Q: What does DFT (r2SCAN) give for a (001)-oriented Ti$_{6}$TaRh$_{5}$ surface in Immm?
A: The work function is 4.37 eV.

Task: estimate the DFT (r2SCAN) result for a (112)-oriented LaNiCuSn$_{2}$ surface in P4/nmm (non-spin-polarized).
Answer: work function 3.95 eV